We ran SCAN+rVV10 on the IrIn3(010) surface (No. 62) (12.5 Å thin film) (remark: doubtful: it includes the strain energy of another functional's geometry) and found that its E_surf is 1.13 J m⁻².

We ran LDA on the HfO2(001) surface (No. 60) (10.4 Å thin film) (remark: doubtful: it includes the strain energy of another functional's geometry) and found that its E_surf is 1.90 J m⁻².

We ran HSE06 on the ordered SrS0.8Se0.2(100) surface (No. 12) (6.1 Å thin film) and found that its E_surf is 1.19 J m⁻².

We ran PBEsol on the Na3Sr2CaSb2Bi(010) surface (No. 38) (7.0 Å thin film) and found that its E_surf is 0.67 J m⁻².

We ran MACE-MPA-0 (machine-learned potential) on the ZrCuSi(001) surface (No. 62) (10.8 Å thin film) and found that its E_surf is 1.90 J m⁻².

We ran r2SCAN on the (0001) surface of hcp Ca (P63/mmc) (12.8 Å film) and found that its E_surf is 0.49 J m⁻².

When the (11-20) surface of Sn3P4 (R-3m) (6.1 Å film) is calculated with HISS (remark: doubtful: it includes the strain energy of another functional's geometry), the E_surf is 0.57 J m⁻².

When the SrYAgSSe2(110) surface (No. 63) (3.9 Å thin film) is calculated with HSE06, the E_surf is 0.64 J m⁻².

We ran HSE12 on the Ta2NbW3(010) surface (No. 65) (13.6 Å thin film) (remark: doubtful: it includes the strain energy of another functional's geometry) and found that its E_surf is 3.20 J m⁻².

We ran PBEsol+D3(BJ) on the ordered In0.4Al0.6P(11-20) surface (No. 160) (8.0 Å thin film) (remark: doubtful: it includes the strain energy of another functional's geometry) and found that its E_surf is 1.06 J m⁻².

We ran HSE06 on the YGe3(100) surface (No. 63) (10.0 Å thin film) (remark: doubtful: it includes the strain energy of another functional's geometry) and found that its E_surf is 1.27 J m⁻².

When the (101) surface of CaTaIr (P4/nmm) (3.7 Å film) is calculated with PET-OMAD-S (machine-learned potential), the E_surf is 1.54 J m⁻².

When the Ti6O(010) surface (No. 65) (8.1 Å thin film) is calculated with r2SCAN, the E_surf is 2.74 J m⁻².

When the PtAg2(10-11) surface (No. 164) (6.9 Å thin film) is calculated with PBEsol, the E_surf is 1.65 J m⁻².

When the Rh2In5(001) surface (No. 12) (14.3 Å thin film) is calculated with BEEF-vdW (remark: doubtful: it includes the strain energy of another functional's geometry), the E_surf is 0.76 J m⁻².

When the TiVMo2N4(11-20) surface (No. 156) (5.6 Å thin film) is calculated with PBEsol, the E_surf is 2.70 J m⁻².

We ran r2SCAN+rVV10 on the (10-10) surface of MgCuP (P63mc) (3.4 Å film) and found that its E_surf is 1.34 J m⁻².

We ran MS0 on the Y3Cu2(100) surface (No. 65) (4.4 Å thin film) (remark: doubtful: it includes the strain energy of another functional's geometry) and found that its E_surf is 1.13 J m⁻².

When the CaPtCuGa2(100) surface (No. 119) (6.2 Å thin film) is calculated with HSE06 (remark: doubtful: it includes the strain energy of another functional's geometry), the E_surf is 0.97 J m⁻².

We ran PET-OMat-S (machine-learned potential) on the Y3CoTe(010) surface (No. 11) (3.9 Å thin film) and found that its E_surf is 0.91 J m⁻².

When the TiSiC2(100) surface (No. 115) (7.9 Å thin film) is calculated with MS-PBEl (remark: doubtful: it includes the strain energy of another functional's geometry), the E_surf is 1.99 J m⁻².

We ran PBEsol on the DyCu2Si2(100) surface (No. 139) (7.8 Å thin film) and found that its E_surf is 1.79 J m⁻².

We ran MEAM (force field) on the (100) surface of Fe2Co2Ni (I4mm) (6.1 Å film) and found that its E_surf is 2.24 J m⁻².

We ran PET-MAD-S 1.6 (machine-learned potential) on the (11-20) surface of Hf2PSe (R3m) (7.2 Å film) and found that its E_surf is 1.44 J m⁻².